Task: estimate the DFT (r2SCAN) result for a (001)-oriented surface of Ni2Pt2W (No. 12) (thickness t = 8.6 Å).
Answer: mean distance to the nearest neighbour 2.559 Å, distance between the film's outermost nuclei 7.487 Å and shortest distance between two atoms 2.552 Å